Computed values

According to GGA-PBE, a slab cut parallel to the (111) plane of ScIr3 (about 9 Å thick, with Ti for the outermost Sc) has a density of states N(E) averaged over approximately E_F ± 0.2 eV of 1.159 states/eV per atom.

According to DFT-LDA, 1T-TiSe2 has a density of states N(E) averaged over approximately E_F ± 0.2 eV of 0.327 states/eV per atom and a Fermi-surface average of v_F of 4.263 10⁵ m/s.

According to r²SCAN, the (0001) facet of hexagonal NbSi2 (11.0 Å film) has a density of states N(E) averaged over approximately E_F ± 0.2 eV of 0.729 states/eV per atom.

At the WC level, a slab cut parallel to the (111) plane of Pt (about 14 Å thick, with Au for the outermost Pt) shows a density of states N(E) averaged over approximately E_F ± 0.2 eV of 1.228 states/eV per atom.

According to DFT-LDA, the (010) surface of CrVP2 in Imm2 (7.9 Å film) (remark: doubtful) has a density of states N(E) averaged over approximately E_F ± 0.2 eV of 0.945 states/eV per atom.

According to r²SCAN, the (0001) facet of Ag3As in P63/mmc (4.8 Å film) has a density of states N(E) averaged over approximately E_F ± 0.2 eV of 0.298 states/eV per atom.

At the rev-vdW-DF2 level, the (110) facet of Ti2PdZn in P4/mmm (9.0 Å film) shows a density of states N(E) averaged over approximately E_F ± 0.2 eV of 1.515 states/eV per atom.

According to GGA-PBEsol, B2 CoTi has a density of states N(E) averaged over approximately E_F ± 0.2 eV of 0.992 states/eV per atom, a Fermi-surface average of v_F of 3.214 10⁵ m/s, a spin polarisation of the electronic states near the Fermi level of 29.70 % and a largest on-site spin moment of 0.905 μ_B.

At the GGA-PBE level, the (001) facet of anti-rutile Ti2N (6.1 Å film) shows a density of states N(E) averaged over approximately E_F ± 0.2 eV of 1.073 states/eV per atom.

According to GGA-PBEsol, Sc2SeTe2 in P-6m2 (remark: doubtful) has a density of states N(E) averaged over approximately E_F ± 0.2 eV of 0.068 states/eV per atom.

At the GGA-PBE level, the (10-10) facet of MnZnTe2 in P-3m1 (3.6 Å film) shows a density of states N(E) averaged over approximately E_F ± 0.2 eV of 0.370 states/eV per atom, a spin polarisation of the electronic states near the Fermi level of 31.44 % and a largest on-site spin moment of 4.144 μ_B.

According to MS2, ZrPtGe2 in Pmn21 has a density of states N(E) averaged over approximately E_F ± 0.2 eV of 0.400 states/eV per atom.

According to GGA-PBE, the (10-10) facet of ScHfSi in P63/mmc (8.1 Å film) has a density of states N(E) averaged over approximately E_F ± 0.2 eV of 1.032 states/eV per atom.

At the GGA-PBE level, the (11-20) facet of Li2ZnSi3 in P3m1 (8.1 Å film) shows a density of states N(E) averaged over approximately E_F ± 0.2 eV of 0.274 states/eV per atom.

According to GGA-PBE, KIn2Ga2 in I4/mmm has a density of states N(E) averaged over approximately E_F ± 0.2 eV of 0.269 states/eV per atom.

At the GGA-PBE level, the (11-20) facet of WN in P63mc (8.7 Å film) shows a density of states N(E) averaged over approximately E_F ± 0.2 eV of 0.573 states/eV per atom.